Calculated properties

Within PBEsol, CdMg4S2Se3 (Imm2) (remark: doubtful) is found to have a harmonic mean of the directional hole effective masses of 0.592 m0.